Calculated properties

We ran PET-OMat-S (machine-learned potential) on ordered CdSe0.5Te0.5 in P3m1, No. 156 ((0001) plane strained biaxially by +1.5%) (remark: without LO-TO splitting) and found that its highest Γ-point phonon frequency is 161 cm^-1.

When ordered Ge0.625Si0.375 in P3m1, No. 156 is calculated with Tersoff (force field) (remark: without LO-TO splitting), the highest Γ-point phonon frequency is 501 cm^-1.

We ran GGA-PBEsol on Co3Cu5 in Im-3m, No. 229 (remark: without LO-TO splitting) and found that its highest Γ-point phonon frequency is 290 cm^-1.

We ran PET-OMAD-S (machine-learned potential) on VTaCSi in R3m, No. 160 (remark: without LO-TO splitting) and found that its highest Γ-point phonon frequency is 699 cm^-1.